Fe4Pt2NiPdB4 (Amm2) by PBE -> energy of formation -0.1 eV per atom
Nb3In (No. 223) by MACE-MPA-0 (machine-learned potential) -> energy of formation 0.0 eV per atom
InAlPAs (No. 160) by PBE -> energy of formation -0.4 eV per atom
CsCuCl2Br (Cmcm) by PET-OMat-S (machine-learned potential) -> energy of formation -1.2 eV per atom
Ti4Si3Ge (No. 10) by PBE (remark: doubtful: it includes the strain energy of another functional's geometry) -> energy of formation -0.5 eV per atom
monoclinic Ga2O3 by LDA (remark: doubtful: it includes the strain energy of another functional's geometry) -> energy of formation -2.1 eV per atom [measured: formation enthalpy -2.24 eV/atom (298 K)]
Ti2SnS3Se3, sheet by PBE -> energy of formation -0.9 eV per atom
MnCo2Pd (No. 99) by r2SCAN (remark: doubtful: it includes the strain energy of another functional's geometry) -> energy of formation -0.1 eV per atom
TaAsBr (R3m), sheet, 1 layer by r2SCAN (remark: doubtful: it includes the strain energy of another functional's geometry) -> energy of formation -0.4 eV per atom
Y3InAs2Br6 (No. 69) by MACE-MPA-0 (machine-learned potential) -> energy of formation -1.3 eV per atom
HfTiN2 (No. 123) by LDA -> energy of formation -2.2 eV per atom
TiSnO4 (P63mc) by SCAN (remark: doubtful: it includes the strain energy of another functional's geometry) -> energy of formation -2.3 eV per atom
BaPbS2 (No. 14) by PBE -> energy of formation -1.3 eV per atom
TaWMoP3 (No. 38) by r²SCAN+rVV10 (remark: doubtful: it includes the strain energy of another functional's geometry) -> energy of formation -0.7 eV per atom
Sn4SSe2Te (No. 47) by PBE -> energy of formation -0.4 eV per atom
Cu6Zn (No. 166) by WC (remark: doubtful: it includes the strain energy of another functional's geometry) -> energy of formation 0.0 eV per atom
Ni8GeSi7 (No. 6) by PBEsol (remark: doubtful: it includes the strain energy of another functional's geometry) -> energy of formation -0.5 eV per atom
Li3AlGa2S6 (No. 5) by PET-OMat-S+D3(BJ) (machine-learned potential) -> energy of formation -1.0 eV per atom
zinc blende CdTe by PBEsol -> energy of formation -0.4 eV per atom [measured: formation enthalpy -92.5 kJ/mol (single crystal, 298 K)]
ZrNiSi2 (No. 31) by PBEsol (remark: doubtful: it includes the strain energy of another functional's geometry) -> energy of formation -0.7 eV per atom
MgY2NiAg (No. 65) by PBEsol -> energy of formation -0.4 eV per atom
Mg3Sb2 (Pn-3m) by r2SCAN -> energy of formation -0.4 eV per atom [measured: Mg3Sb2 (P-3m1): formation enthalpy -300.1 kJ/mol]
NaLi2TlTe3 (No. 123) by LDA (remark: doubtful: it includes the strain energy of another functional's geometry) -> energy of formation -0.5 eV per atom
AlIn3As4 (No. 215) by PET-MAD-S 1.6 (machine-learned potential) -> energy of formation -0.4 eV per atom